DFT results

CaCuZn3 (Cmcm)
functional: r²SCAN
incompressibility: 66 GPa

CoBa2TeO6 (Fm-3m)
functional: r²SCAN+U
incompressibility: 132 GPa